CrB-type nickel monoboride, nickel-site arsenic, 1 out of 12
functional: r2SCAN meta-GGA
substitution energy: 5.17 eV

NiNb2S6 [C2/m, No. 12], atomically thin sheet, 1 ML
functional: DFT-LDA
density of states within about 0.2 eV of the Fermi level: 0.204 states/eV per atom

calcium fluoride [Fm-3m, No. 225], calcium-site copper, 1 out of 8
functional: r2SCAN meta-GGA
substitution energy: 8.20 eV

VP2S6 [R3, No. 146], atomically thin sheet, 2L
functional: r²SCAN+rVV10
work function: 6.19 eV

MnFe3Co(010) [Cm, No. 8], 7.9-Å-thick slab
functional: r2SCAN meta-GGA
net moment: 2.79 μB per atom

Pt3Ni2Au(110) [P4/mmm, No. 123], 7.7-Å-thick slab
functional: r2SCAN meta-GGA
remark: doubtful
work function: 5.23 eV

Rb2Co2NiS4 [Fmmm, No. 69]
functional: DFT-LDA
largest spin moment on one atom: 0.885 μB

Sr3Si2As4 [C2/c]
functional: DFT-LDA
remark: doubtful: it includes the strain energy of another functional's geometry
energy of formation: -0.93 eV per atom

In2S2Se [C2/c], (001) surface, 6.0 Å film
functional: HSE06 hybrid DFT
mean distance to the nearest neighbour: 2.472 Å
distance between the film's outermost nuclei: 3.453 Å
shortest distance between two atoms: 2.404 Å

GaAl4P4As(010) [Cm, No. 8], 7.8-Å-thick slab
functional: HSE06 hybrid DFT
surface energy: 0.91 J/m²

B5P2AsSb2 [Imm2], (010) surface, 3.4 Å film
functional: HSE06 hybrid DFT
electron affinity: 3.85 eV

Pb6S5(110) [C2/m, No. 12], 11.8-Å-thick slab
functional: HSE03
remark: doubtful: it includes the strain energy of another functional's geometry
surface energy: 0.23 J/m²

Pt2Ni(001) [I41/amd, No. 141], 11.4-Å-thick slab
functional: GGA-PBEsol
density of states within about 0.2 eV of the Fermi level: 1.579 states/eV per atom
spin polarisation near the Fermi level: -46.23 %
largest spin moment on one atom: 0.828 μB

In2Ga2N3As(010) [Cm, No. 8], 8.5-Å-thick slab
functional: GGA-PBEsol
surface energy: 0.58 J/m²

NiMn [P2/m]
functional: PBEsol+DMFT
largest lasting moment of a d shell in the paramagnet: 2.636 μB
largest instantaneous moment of a d shell: 3.070 μB

Ge3Sn3Si2 [Cm, No. 8]
functional: OFR2
remark: doubtful: it includes the strain energy of another functional's geometry
energy of mixing from Ge3Si5 and Ge3Sn5 in the I-42m structure: 35.62 meV/atom

CaPtPb2O6 [Cmmm, No. 65]
functional: AM05
density of states within about 0.4 eV of the Fermi level: 0.302 states/eV per atom

MgZr3Ir2NiAlGa [Pm]
functional: DFT-LDA
remark: doubtful: it includes the strain energy of another functional's geometry
energy of formation: -0.72 eV per atom

Mg5Zn3O8 [P2/m, No. 10], magnesium-site antimony (site 2 of 3), 1 out of 10
functional: GGA-PBEsol
substitution energy: 7.43 eV

CaLaYAg [P4mm, No. 99]
functional: GGA-PBEsol
volume: 29.4 Å³ per atom

Pd2Au7 [P-31m, No. 162]
functional: DFT-LDA
density of states within about 0.4 eV of the Fermi level: 0.373 states/eV per atom

CuHg2BSe4 [I-4, No. 82], boron-site aluminum, 1 out of 5
functional: r²SCAN+D4
calculated gap between filled and empty levels: 0.088 eV

Cs6TaNbPo8 [P-43m, No. 215]
functional: GGA-PBEsol
energy of formation: -0.53 eV per atom

In3Al4As4Sb3 [Cm, No. 8], neutral indium-on-antimony antisite defect (site 1 of 3), supercell of 42 atoms
functional: r2SCAN meta-GGA
remark: doubtful: the moment doesn't fit the electron count, so bands are partly filled on this k-mesh
net spin moment of the cell: 1.111 μB
largest spin moment on one atom: 0.127 μB

Rb2YScS4 [P-3m1, No. 164]
functional: HSE06 hybrid DFT
calculated band gap: 3.07 eV

Ag5F4Br [I4/m, No. 87]
functional: r2SCAN meta-GGA
energy of formation: -1.03 eV per atom

Co2NiAl [I-4m2], neutral Ni vacancy, 32-atom cell
functional: r2SCAN meta-GGA
density of states within about 0.4 eV of the Fermi level: 0.766 states/eV per atom
spin polarisation near the Fermi level: -57.88 %
net spin moment of the cell: 25.37 μB
largest spin moment on one atom: 1.835 μB

ZrTi2PtSi4 [Pm, No. 6], platinum-site gold, 1 out of 4
functional: GGA-PBEsol
substitution energy: 1.27 eV

YZrP2 [R-3m], (10-10) surface, 11.0 Å film
functional: r²SCAN+SOC
remark: doubtful: it includes the strain energy of another functional's geometry
surface energy: 1.99 J/m²

TiCoP(001) [Pnma, No. 62], 13.5-Å-thick slab
functional: HISS
work function: 3.44 eV

Ti4VIr3 [I4/mmm, No. 139]
functional: PET-OMat-S (machine-learned potential)
bulk modulus: 200 GPa

InGaPSb [I212121], neutral P vacancy, 32-atom cell
functional: HSE06 hybrid DFT
calculated widest gap near the Fermi level: 0.685 eV
calculated gap between filled and empty levels: 0.000 eV